DFT results

| compound | space group | functional | Js [T] | spin polarization P at the Fermi energy [%] |
|---|---|---|---|---|
| Cr₂ZrTaO₈ | Cmmm | r2SCAN+U | 0.44 | 100 |